Task: estimate the HSE06 result for YPt3B2 [P6/mmm].
Answer: density of states within about 0.2 eV of the Fermi level 0.410 states/eV per atom